At the PBEsol level, thortveitite-type Sc2Ge2O7 [C2/m, No. 12] (at 6 GPa) shows a cell volume per atom of 12.0 Å3/atom.

According to mBEEF, TiTaCr2N4 [Pmm2] (at 4.5 GPa) (remark: doubtful) has a magnetic moment per atom of 0.50 μB/atom.

According to r2SCAN, BaCaMg4Bi4 [Cmme, No. 67] has a cell volume per atom of 31.1 Å3/atom.

At the LDA (VWN) level, Mg2GdCu [I4/mmm] shows a DOS within ~0.4 eV of EF of 1.086 states/eV per atom and a largest local magnetic moment (spin contribution) of 7.067 μB.

According to LDA, YTiBr6 [Fm-3m, No. 225] has a magnetic moment per atom of 0.12 μB/atom.

According to r2SCAN, NiCo2S4 [Fd-3m, No. 227] (biaxially strained by -3% in the (001) plane) (remark: doubtful) has an E_strained − E_unstrained of 20.82 meV atom⁻¹.

At the MACE-MPA-0+D3(BJ) (machine-learned potential) level, Mg3Sn2ZnO6 [P4mm] shows a lowest q = 0 optical phonon frequency ν_opt (minus sign if imaginary) of -138.2 cm-1.

In experiments on unstrained CdS (wurtzite, zincblende), the hole mass is 0.8 m_e (300 K). At the mTASK level, zinc-blende CdS (+3% [110] uniaxial strain) shows a hole effective mass mh* harmonically averaged over directions of 0.525 m0.

In experiments on unstrained AgCu (amorphous), the density is 9.75 g/cm³ (metallic glass). According to r2SCAN, AgCu [P4/mmm, No. 123] (+2% [100] uniaxial strain) has a c-axis length of 3.586 Å, a ρ of 9.824 g/cm3, an average nearest-neighbour interatomic distance of 2.694 Å, a min. Cu–1NN distance of 2.694 Å, a d_max from Cu to its first coordination shell of 2.866 Å and a mean transverse strain ε_trans of -0.782 %.

At the PBEsol level, CsCrTe2 [R3m, No. 160] (at 0.5 GPa) shows a largest local magnetic moment (spin contribution) of 3.064 μB, an E_MAE (easy axis > 0) of 0.067 meV atom⁻¹, a MAE per unit volume (positive for easy-axis anisotropy) of 0.350 MJ/m³ and an orbital magnetic moment μL of the most magnetic species of 0.037 μB.

According to PBEsol, TiRuBi2O8 [Amm2, No. 38] has a heat of formation of -1.62 eV per atom.

According to PET-OMAD-S (machine-learned potential), Sc4GaC2Pb [P-6m2, No. 187] has a heat of formation of -0.60 eV per atom.

According to HSE06, AgCuCl6 [R-3] has a computed VBM–CBM gap of 0.00 eV.

According to HSEsol, TaNbNi [Fmmm, No. 69] has a cell volume per atom of 15.1 Å3/atom.

According to PBEsol, Ru2NiSi2 [P3m1, No. 156] has a heat of formation of 0.00 eV per atom.

At the r²SCAN+D3(BJ) level, rhombohedral As (+1% [1-100] uniaxial strain) shows a lowest q = 0 optical phonon frequency ν_opt (minus sign if imaginary) of 181.8 cm-1.